Task: estimate the r²SCAN result for Ge₂Si₅Sn₅ (Pm, #6).
Answer: unit-cell parameter a 7.309 Å, cell length b 4.195 Å and c-axis lattice parameter 10.36 Å